Computed values

Q: What does PBE give for FeTaP2Cl2 (P-6m2, #187) (remark: doubtful: it includes the strain energy of another functional's geometry)?
A: The formation energy per atom is -0.35 eV atom⁻¹.

Q: What does WC give for Zr3Se2S4 (P-1, #2) (remark: doubtful: it includes the strain energy of another functional's geometry)?
A: The formation energy per atom is -1.64 eV atom⁻¹.

Q: What does PBEsol give for Mg3Cd2Zn3Se8 (Cmm2, #35)?
A: The formation energy per atom is -0.83 eV atom⁻¹.

Task: estimate the MACE-MPA-0 (machine-learned potential) result for GeTi3O8 (Pmmm, #47).
Answer: formation energy per atom -2.83 eV atom⁻¹